formula, space group, system, method, remark, result, observed
VZrC2, "P4/mmm, no. 123", -, DFT-LDA, -, average DOS within approximately ±0.2 eV of the Fermi level 0.492 states/eV per atom; ⟨vF⟩ 3.907 10⁵ m/s, -
In2Ga, "Cmmm, no. 65", -, GGA-PBEsol, -, average DOS within approximately ±0.4 eV of the Fermi level 0.423 states/eV per atom; energy relative to the Fmmm ordering 11.45 meV atom⁻¹, -
GaAl4P5, "Cm, no. 8", -, MACE-MPA-0 (machine-learned potential), -, enthalpy of formation -0.6 eV per atom, -
nickeline (NiAs), P63/mmc, "+2% biaxial strain in the (10-10) plane, other dimensions held", GGA-PBEsol, -, average DOS within approximately ±0.2 eV of the Fermi level 0.594 states/eV per atom; ⟨vF⟩ 5.313 10⁵ m/s; E(ε) − E(0) 10.56 meV atom⁻¹; average of the two in-plane principal stresses (tension taken as positive) 5.897 GPa, -
monoclinic HfO2, "P21/c, no. 14", -1% biaxial strain in the (100) plane, MACE-MPA-0 (machine-learned potential), -, E(ε) − E(0) 2.998 meV atom⁻¹; average of the two in-plane principal stresses (tension taken as positive) -4.154 GPa, -
LaMn3Si2, "P6/mmm, no. 191", no spin, GGA-PBE, -, average DOS within approximately ±0.4 eV of the Fermi level 1.563 states/eV per atom, -
Pb2CuTeO6, "Fm-3m, no. 225", -, MACE-MPA-0 (machine-learned potential), doubtful: it relaxed to a cell whose proportions differ from the given one's by over 8%; without LO-TO splitting, highest-frequency Γ mode without LO–TO splitting 643 cm⁻¹, -
Sn2Pt3Se10, P-3m1, on the lattice of Ti2Pt3Se10, vdW-DF-C09, -, computed E_gap 0.0 eV, -
CrSi2, P6422, -, GW (G0W0 from PBE), -, computed Eg^dir 0.640 eV, smallest direct gap 0.67 eV (optical absorption)
rock salt AgCl, "Fm-3m, no. 225", +3% biaxial strain in the (110) plane, vdW-DF, -, computed E_gap 1.2 eV, "unstrained AgCl (Fm-3m): band gap 3.25 eV (0 K, indirect)"
Cu2HgSiTe4, "I-4, no. 82", -, PET-MAD-S 1.6 (machine-learned potential), without LO-TO splitting, highest-frequency Γ mode without LO–TO splitting 315 cm⁻¹, -
RbCdI3, "P63mc, no. 186", -, GGA-PBEsol, doubtful, hole conductivity effective mass (directional harmonic mean) 0.642 m_e, -